rSCAN run on rhombohedral TaS2 (tantalum disulphide) (space group R-3m), 2D sheet, 1-layer slab finished: density of states at the Fermi level = 0.453 states/eV per atom